First-principles data

Q: What does rev-vdW-DF2 give for CdClI (space group P-1, No. 2)?
A: The mean atomic volume is 31 Å³/atom.

Task: estimate the DFT-PBEsol result for EuNiGe3 (space group I4mm).
Answer: mean atomic volume 18 Å³/atom